r2SCAN gives migration of the lanthanum interstitial in 4H-silicon carbide (path: the lowest for long-range travel within one plane, charge +3) (remark: not checked against measurements) an Em(ΔV/V0 = -1.5%, hydrostatic strain) of 2.750 eV, an Em(ΔV/V0 = +1.5%, hydrostatic strain) of 2.836 eV, an activation energy for migration under -2% biaxial strain in the (001) plane of 2.750 eV, an activation energy for migration under +2% biaxial strain in the (001) plane of 2.853 eV, an activation energy for migration in the most favorable orientation, uniaxially stressed along [100] to -1% strain of 2.603 eV and an activation energy for migration in the most favorable orientation, uniaxially stressed along [100] to +1% strain of 2.739 eV. r2SCAN predicts that migration of the indium interstitial in alpha-alumina (R-3c, rhombohedral) (path: the lowest for long-range travel along one line, charge +1) (remark: a rival form or path lies close; not checked against measurements) has an Em(ΔV/V0 = -1.5%, hydrostatic strain) of 1.646 eV, an Em(ΔV/V0 = +1.5%, hydrostatic strain) of 1.520 eV, an activation energy for migration under -2% biaxial strain in the (001) plane of 2.253 eV, an activation energy for migration under +2% biaxial strain in the (001) plane of 0.954 eV, an activation energy for migration in the most favorable orientation, uniaxially stressed along [100] to -1% strain of 1.624 eV and an activation energy for migration in the most favorable orientation, uniaxially stressed along [100] to +1% strain of 1.440 eV. PBEsol predicts that vacancy-mediated vanadium diffusion on the copper sublattice in fcc copper (path: the lowest for long-range travel) (remark: this method missed its lab check) has an Em(ΔV/V0 = -1.5%, hydrostatic strain) of 0.780 eV, an Em(ΔV/V0 = +1.5%, hydrostatic strain) of 0.730 eV, a migration energy at -2% biaxial strain in the (111) plane for the most favorable orientation of 0.778 eV, a migration energy at +2% biaxial strain in the (111) plane for the most favorable orientation of 0.706 eV, an activation energy for migration in the most favorable orientation, uniaxially stressed along [100] to -1% strain of 0.720 eV and an activation energy for migration in the most favorable orientation, uniaxially stressed along [100] to +1% strain of 0.694 eV. r2SCAN gives vacancy-mediated oxygen diffusion on the sulfur sublattice in zinc-blende ZnS (path: the lowest for long-range travel, charge 0) (remark: a rival form or path lies close; not checked against measurements) an Em(ΔV/V0 = -1.5%, hydrostatic strain) of 3.065 eV, an Em(ΔV/V0 = +1.5%, hydrostatic strain) of 2.472 eV, a migration energy at -2% biaxial strain in the (001) plane for the most favorable orientation of 3.001 eV, a migration energy at +2% biaxial strain in the (001) plane for the most favorable orientation of 2.385 eV, an activation energy for migration in the most favorable orientation, uniaxially stressed along [110] to -1% strain of 2.832 eV and an activation energy for migration in the most favorable orientation, uniaxially stressed along [110] to +1% strain of 2.669 eV. r2SCAN predicts that migration of the tantalum interstitial in o-hafnium oxide (Pca2_1, orthorhombic) (path: the lowest for long-range travel along one line, charge +2) (remark: depends on the cell's size; a rival form or path lies close; the supercell may bias an open shell's anisotropy; not checked against measurements) has an Em(ΔV/V0 = -1.5%, hydrostatic strain) of 2.447 eV, an Em(ΔV/V0 = +1.5%, hydrostatic strain) of 2.263 eV, an activation energy for migration under -2% biaxial strain in the (001) plane of 2.617 eV, an Em under [100] uniaxial stress at -1% strain of 2.458 eV and an Em under [100] uniaxial stress at +1% strain of 2.269 eV.